compound  functional  remark  result
Pm-3m TbZn(110) on P42/mnm RuO2(100)  r2SCAN+rVV10  -  work of separation 4.39 J/m²; shortest distance across 1.96 Å; contact potential -2.19 eV
MoSi2N4 on PbI2  r2SCAN+rVV10  -  binding energy 13.1 meV/Å²; spacing 3.52 Å; interface dipole -0.0519 eV
cubic Fe3O4 (110) deposited on cubic InP (110)  r2SCAN+rVV10 with HSE06 band edges  this method failed a lab check: a barrier's change between two metals on one substrate  electron barrier 0.792 eV; hole barrier 0.590 eV
trigonal MgI2 (01-11) on tetragonal SrWO4 (101)  r2SCAN+rVV10  -  work of separation 0.467 J/m²; shortest distance across 2.02 Å; interface dipole 2.08 eV